Q: What does r²SCAN give for Ca2ZnPN in P21/m?
A: The mean longitudinal polar phonon is 47 meV.